Calculated properties

Formula  Method  Work of separation per unit area [J m-2]  Minimum interfacial distance [Å]  Interfacial dipole energy [eV]
Pmmm KAuO2(011) on P63/mmc MoTe2(0001)  r2SCAN+rVV10  0.365  3.36  -0.218